Computed values

GGA-PBE predicts that HfSiC2 (R3m) has a volume of 13.3 A^3/atom.